First-principles data

| Formula | Space group | Theory | Shear modulus [GPa] | Elastic modulus (E) [GPa] | Poisson's coefficient ν | ρ [g/cc] | Bulk modulus under hydrostatic loading [GPa] | Universal anisotropy factor AU |
|---|---|---|---|---|---|---|---|---|
| Sc-Mg-Pd compound Sc4MgPd5 | P4/mmm | DFT (r2SCAN) | 40.7 | 109 | 0.34 | 7.00 | 116 | 0.16 |